With r2SCAN meta-GGA, we obtain for the Sn4Sb (1 2 1) surface in I41/a a surface energy of 0.3 J m-2.
With r2SCAN meta-GGA, we obtain for the Ru2SiS4 (1 1 1) surface in Fd-3m a surface energy of 0.8 J m-2.
With r2SCAN meta-GGA, we obtain for the ordered In1.5Ga0.5O3 (21-34) surface in R-3 a surface energy of 1.3 J m-2.
Calculations on the (10-2) surface of Zr2Se5S in Pm with r2SCAN+rVV10 yield a surface energy of 0.4 J m-2.